Calculated properties

| crystal | symmetry | system | functional | work function [eV] |
|---|---|---|---|---|
| Mg2Pd | I4/mcm | (100) surface, 12.6 Å film | DFT (PBEsol) | 3.40 |